{"formula": "NaBaHgBi", "sg": "F-43m", "case": "+0.5% biaxial strain in the (111) plane", "xc": "vdW-DF-C09", "remark": "doubtful", "directionally averaged hole effective mass (harmonic mean) [m_e]": 0.211}
{"formula": "AlPd2Y", "sg": "P63/mmc", "xc": "BLYP", "average volume per atom [Å3/atom]": 19.9}
{"formula": "Li2WF6", "sg": "P312", "xc": "r2SCAN", "average volume per atom [Å3/atom]": 10.8}
{"formula": "ZrTi2Se6", "sg": "P-31m", "xc": "LDA", "remark": "doubtful: it includes the strain energy of another functional's geometry", "formation energy per atom [eV atom⁻¹]": -1.19}
{"formula": "Rb2CaZn2S4", "sg": "C2/m", "xc": "SevenNet-0 (machine-learned potential)", "formation energy per atom [eV atom⁻¹]": -1.26}
{"formula": "YRh2GeP", "sg": "I4mm", "xc": "MACE-MPA-0 (machine-learned potential)", "elastic tensor component C44 [GPa]": 50.33, "Hill-averaged Poisson ratio": 0.316, "speed of sound (longitudinal, polycrystalline) [km/s]": 5.249, "shear sound speed (polycrystalline) [km/s]": 2.722, "elastic Debye temperature θD [K]": 355.2}
{"formula": "Ba2Na2O2S4U", "sg": "P-1", "case": "+1.2% uniaxial strain along [001]", "xc": "PBEsol", "directionally averaged hole effective mass (harmonic mean) [m_e]": 1.510, "energy relative to the unstrained structure [meV/atom]": 0.411, "longitudinal stress in uniaxial tension (+) or compression (−) [GPa]": 0.497}
{"formula": "C4Nb4Ti", "sg": "I4/m", "case": "+1% uniaxial strain along [110]", "xc": "HSE03", "density of states within about 0.2 eV of the Fermi energy [states/eV per atom]": 0.397}
{"formula": "NbSe6Sn3Te2", "sg": "P3m1", "xc": "optPBE-vdW", "average volume per atom [Å3/atom]": 27.5}
{"formula": "C2H3P", "sg": "Cmc21", "xc": "r2SCAN+D3(BJ)", "remark": "without LO-TO splitting", "ω_max(Γ) [1/cm]": 3057}
{"formula": "CuO6Sn2Zn3", "sg": "P4mm", "xc": "r2SCAN+rVV10", "average volume per atom [Å3/atom]": 14.5}
{"formula": "WC-type CMo", "xc": "PBEsol+DMFT", "long-time d-shell moment in the paramagnet (maximum over sites) [μ_B]": 0.072, "largest unscreened (instantaneous) d-shell local moment [μ_B]": 1.704, "ratio of the quasiparticle effective mass to the band mass": 1.061}
{"formula": "CoNi2Ga", "sg": "P4/mmm", "xc": "PBEsol", "density of states within about 0.2 eV of the Fermi energy [states/eV per atom]": 1.085, "average electron speed at the Fermi level [10⁵ m/s]": 2.086, "electron spin polarization in an energy window around EF [%]": -68.20, "largest local magnetic moment (spin contribution) [μ_B]": 1.200}
{"formula": "BiSe2", "sg": "P-1", "case": "at 1 GPa", "xc": "rVV10", "remark": "doubtful: the gap is so narrow that the bands may be inverted", "electron effective mass m* [m_e]": 0.11}
{"formula": "CaLiSeF", "sg": "P4/nmm", "xc": "WC", "elastic tensor component C33 [GPa]": 85.27, "elastic tensor component C44 [GPa]": 32.88, "Hill-averaged Poisson ratio": 0.249, "speed of sound (longitudinal, polycrystalline) [km/s]": 5.235, "shear sound speed (polycrystalline) [km/s]": 3.027, "elastic Debye temperature θD [K]": 390.8}
{"formula": "Ga2MnNi", "sg": "P4/mmm", "case": "on the lattice of MnPdGa2", "xc": "MS2", "calculated bandgap energy [eV]": 0.00}
{"formula": "ClCsGeO6", "sg": "P312", "xc": "LDA", "calculated bandgap energy [eV]": 2.20}
{"formula": "AlIn3N5Sc", "sg": "R3m", "xc": "SevenNet-0 (machine-learned potential)", "average volume per atom [Å3/atom]": 14.7}
{"formula": "AgCu3Nb4O12", "sg": "P1", "case": "at 7.5 GPa", "xc": "rMS-RPBEl", "electron effective mass m* [m_e]": 0.96}
{"formula": "Pb5HgSe6", "sg": "C2/m", "xc": "LDA", "remark": "doubtful: it includes the strain energy of another functional's geometry", "formation energy per atom [eV atom⁻¹]": -0.42}
{"formula": "H2O6P2Zr", "sg": "P-3m1", "xc": "rev-vdW-DF2", "directionally averaged hole effective mass (harmonic mean) [m_e]": 1.891}
{"formula": "LuSb2O4Cl", "sg": "P4/mmm", "xc": "revPBE0", "calculated minimum direct band gap [eV]": 3.057}
{"formula": "CoAu3", "sg": "Pm-3m", "case": "on the lattice of CoPt3", "xc": "EAM (force field)", "polycrystalline shear modulus in the Voigt-Reuss-Hill approximation [GPa]": 60.62, "modulus of elasticity (Hill average) [GPa]": 169.6, "elastic tensor component C11 [GPa]": 321.4, "elastic tensor component C12 [GPa]": 257.6, "elastic tensor component C44 [GPa]": 92.98, "Hill-averaged Poisson ratio": 0.399}
{"formula": "scheelite F4LiLu", "case": "started as I41/a", "xc": "PBEsol", "formation energy per atom [eV atom⁻¹]": -3.72}